Calculated properties

crystal	case	method	remark	activation barrier (from the adsorbed state) [eV]	transition-state energy (relative to the separated reactants) [eV]
α-cristobalite SiO2(101) with 4.9 OCH3 per nm²	reaction aniline → NHPh* + H* (by N-H scission, opening one of the surface's Si-O bonds), 1.63 nm² cell	optB88-vdW//r2SCAN+rVV10	r2SCAN+rVV10 missed its lab check on barriers	2.14	1.41